Calculated properties

compound & space group & functional & elastic-constant Debye temperature T$_{D}$ [K] \\
\hline
rhombohedral InCrO$_{3}$ & R$\bar{3}$, #148 & DFT (PBEsol) & 517.9 \\
LaZnIn & C2/m & r2SCAN meta-GGA & 258.7 \\
monoclinic InGa$_{2}$P$_{2}$Sb & Cm, #8 & PET-OMAD-S (machine-learned potential) & 291.7 \\
monoclinic Sr$_{2}$ScAgTe$_{4}$ & P2/m, #10 & PET-OMAD-S (machine-learned potential) & 204.1 \\
Cs2BaCd2S4 & C2/m & PET-OMat-S (machine-learned potential) & 161.4 \\
Ba3RaTe4 & Pm-3m & HSE06 hybrid DFT & 167.3 \\
monoclinic ordered W$_{0.25}$Mo$_{0.75}$P$_{1.5}$Sb$_{0.5}$ & Cm, #8 & r2SCAN meta-GGA & 495.4 \\
monoclinic Ca$_{2}$AlBiO$_{6}$ & P2$_{1}$/c, #14 & DFT (PBEsol) & 544.0 \\
monoclinic Ti$_{3}$RhCo$_{2}$Ir$_{6}$ & P2/m, #10 & r2SCAN meta-GGA & 447.6 \\
KLi2LuSb2 & P-3m1 & DFT (PBEsol) & 229.2 \\
hexagonal Hf$_{2}$Al & P6$_{3}$/mmc, #194 & DFT (PBEsol) & 297.3 \\
tetragonal ZrRhAg$_{2}$ & I4/mmm, #139 & SG4 & 315.7 \\